{"compound": "monoclinic La6Sb3TeSe2", "space_group": "C2/m, No. 12", "method": "r2SCAN+rVV10", "modulus of elasticity in shear [GPa]": 34.6, "Young's modulus E [GPa]": 87.7, "Poisson coefficient": 0.27, "ρ [g/cc]": 6.34, "hydrostatic bulk modulus [GPa]": 62.8, "elastic anisotropy (universal index)": 2.0}
{"compound": "orthorhombic CaCu5Al7", "space_group": "Imm2, No. 44", "method": "r2SCAN", "modulus of elasticity in shear [GPa]": 77.7, "Young's modulus E [GPa]": 188, "Poisson coefficient": 0.21, "ρ [g/cc]": 4.74, "hydrostatic bulk modulus [GPa]": 109, "elastic anisotropy (universal index)": 0.05}
{"compound": "orthorhombic Nb3CP", "space_group": "Cmcm, No. 63", "method": "r2SCAN", "modulus of elasticity in shear [GPa]": 116, "Young's modulus E [GPa]": 300, "Poisson coefficient": 0.29, "ρ [g/cc]": 7.58, "hydrostatic bulk modulus [GPa]": 233, "elastic anisotropy (universal index)": 0.27}
{"compound": "trigonal ordered Mg0.125Cd0.875O", "space_group": "P3m1, No. 156", "method": "r2SCAN", "modulus of elasticity in shear [GPa]": 19.0, "Young's modulus E [GPa]": 53.8, "Poisson coefficient": 0.42, "ρ [g/cc]": 6.23, "hydrostatic bulk modulus [GPa]": 104, "elastic anisotropy (universal index)": 0.19}
{"compound": "orthorhombic MnPd5Pt6", "space_group": "Immm, No. 71", "method": "r2SCAN", "modulus of elasticity in shear [GPa]": 65.7, "Young's modulus E [GPa]": 179, "Poisson coefficient": 0.36, "ρ [g/cc]": 16.2, "hydrostatic bulk modulus [GPa]": 217, "elastic anisotropy (universal index)": 0.70}
{"compound": "CdGa2SnAs4", "space_group": "I-42m", "method": "r2SCAN+rVV10", "modulus of elasticity in shear [GPa]": 34.2, "Young's modulus E [GPa]": 87.3, "Poisson coefficient": 0.28, "ρ [g/cc]": 5.54, "hydrostatic bulk modulus [GPa]": 65.3, "elastic anisotropy (universal index)": 0.56}
{"compound": "tetragonal Ti3Mn2Ga", "space_group": "P4/mmm, No. 123", "method": "r2SCAN", "modulus of elasticity in shear [GPa]": 78.1, "Young's modulus E [GPa]": 202, "Poisson coefficient": 0.30, "ρ [g/cc]": 6.43, "hydrostatic bulk modulus [GPa]": 166, "elastic anisotropy (universal index)": 0.21}
{"compound": "tetragonal Sr5Pd2Au", "space_group": "I4/mcm, No. 140", "method": "r2SCAN", "modulus of elasticity in shear [GPa]": 11.7, "Young's modulus E [GPa]": 31.1, "Poisson coefficient": 0.34, "ρ [g/cc]": 5.51, "hydrostatic bulk modulus [GPa]": 31.6, "elastic anisotropy (universal index)": 0.43}
{"compound": "monoclinic RhSbO4", "space_group": "P2_1/c, No. 14", "method": "r2SCAN", "modulus of elasticity in shear [GPa]": 70.4, "Young's modulus E [GPa]": 191, "Poisson coefficient": 0.36, "ρ [g/cc]": 7.14, "hydrostatic bulk modulus [GPa]": 217, "elastic anisotropy (universal index)": 21}
{"compound": "tetragonal Sr5AgGa2", "space_group": "I4/mcm, No. 140", "method": "r2SCAN", "modulus of elasticity in shear [GPa]": 10.1, "Young's modulus E [GPa]": 26.6, "Poisson coefficient": 0.32, "ρ [g/cc]": 3.98, "hydrostatic bulk modulus [GPa]": 24.1, "elastic anisotropy (universal index)": 1.6}
{"compound": "tetragonal TiVPt2", "space_group": "P4/mmm, No. 123", "method": "r2SCAN", "modulus of elasticity in shear [GPa]": 116, "Young's modulus E [GPa]": 294, "Poisson coefficient": 0.27, "ρ [g/cc]": 13.7, "hydrostatic bulk modulus [GPa]": 215, "elastic anisotropy (universal index)": 0.88}
{"compound": "orthorhombic YFeAl4", "space_group": "Pmma, No. 51", "method": "r2SCAN", "modulus of elasticity in shear [GPa]": 68.7, "Young's modulus E [GPa]": 165, "Poisson coefficient": 0.20, "ρ [g/cc]": 4.08, "hydrostatic bulk modulus [GPa]": 92.5, "elastic anisotropy (universal index)": 0.37}
{"compound": "trigonal SrRuSbO6", "space_group": "P312, No. 149", "method": "r2SCAN", "modulus of elasticity in shear [GPa]": 47.0, "Young's modulus E [GPa]": 122, "Poisson coefficient": 0.30, "ρ [g/cc]": 5.27, "hydrostatic bulk modulus [GPa]": 92.9, "elastic anisotropy (universal index)": 0.99}
{"compound": "monoclinic Ho3SbO3", "space_group": "C2/m, No. 12", "method": "r2SCAN", "modulus of elasticity in shear [GPa]": 50.9, "Young's modulus E [GPa]": 133, "Poisson coefficient": 0.30, "ρ [g/cc]": 8.72, "hydrostatic bulk modulus [GPa]": 111, "elastic anisotropy (universal index)": 0.13}
{"compound": "Ba3Zn2", "space_group": "P4/mmm", "method": "r2SCAN", "modulus of elasticity in shear [GPa]": 11.8, "Young's modulus E [GPa]": 28.6, "Poisson coefficient": 0.21, "ρ [g/cc]": 4.52, "hydrostatic bulk modulus [GPa]": 16.6, "elastic anisotropy (universal index)": 0.08}
{"compound": "V2Ni9Cu", "space_group": "P4/mmm", "method": "r2SCAN", "modulus of elasticity in shear [GPa]": 101, "Young's modulus E [GPa]": 265, "Poisson coefficient": 0.31, "ρ [g/cc]": 8.90, "hydrostatic bulk modulus [GPa]": 229, "elastic anisotropy (universal index)": 1.0}